Computed values

SiO2(101) (α-cristobalite, single SiOH: 4.9 nm⁻²), C atom (in C7H11Ru; bonded to 3 C and Ru; one of 2 alike) of the adsorbed product of the step O-H* + Ru(EtCp)(dmpd) → O-Ru(dmpd)* + EtCpH (dmpd = 2,4-dimethylpentadienyl), coverage 0.61 per nm² / HSE06 ΔSCF on r²SCAN+rVV10 geometries (remark: its lab check passed, but had no case like this; the product may have lower forms) / carbon 1s ionisation energy referred to the adsorbate-free surface's vacuum level after calibration against a single measured line: 290.84 eV
bare W(110), Si2Cl6 adsorbed on a full inhibitor layer of (dimethylamino)trimethylsilane (bound by SiMe3(NMe2) → SiC5H14N* + ½ H2; 2.0 per nm²), less one molecule per cell,, 1.48 nm² cell / transition-state theory on optB88-vdW//r²SCAN+rVV10 (remark: not checked against measurements; its electronic state is in doubt; with estimated vibrations) / Arrhenius activation energy for molecular desorption (400 °C): 0.91 eV / lg(k_des/s⁻¹), molecular desorption, T = 250 °C: 8.1 / lg(k_des/s⁻¹), molecular desorption, T = 400 °C: 10.1 / lg(k_des/s⁻¹), molecular desorption, T = 550 °C: 11.3